Calculated properties

| formula | symmetry | system | theory | defect formation energy [eV] |
|---|---|---|---|---|
| monoclinic ordered Ga0.375Al0.625P0.75As0.25 | Pm, #6 | neutral vacancy on the phosphorus sublattice (V_P) (site 1 of 6), relative to the pure elements, supercell of 32 atoms | r²SCAN | 4.51 |